compound, case, method, result
wurtzite AlN, "aluminum self-interstitial (Al_i), charge 0, spin 1/2, about Cs symmetry, nucleus: Al with 4 N at 1.89 to 2.12 Å and 1 Al at 2.48 Å, 3.0 Å from the atom with the most spin, mean of 2 alike", hybrid DFT (HSE06), quadrupole coupling eQVzz/h of ²⁷Al 12.3 MHz; field-gradient asymmetry η 0.03; net spin on the atom (in its Voronoi cell) 0.077 electrons; net s spin on the atom (in its PAW sphere) 0.004 electrons; net p spin on the atom (in its PAW sphere) 0.017 electrons; net d spin on the atom (in its PAW sphere) 0.011 electrons
alpha-Al2O3, "aluminum vacancy (V_Al), charge -1, spin 1, about C1 symmetry, nucleus: Al with 6 O at 1.84 to 1.99 Å, 1.87 Å from the atom with the most spin, mean of 2 alike", r2SCAN on HSE06 geometries, quadrupole coupling eQVzz/h of ²⁷Al -1.90 MHz; net spin on the atom (in its Voronoi cell) -0.005 electrons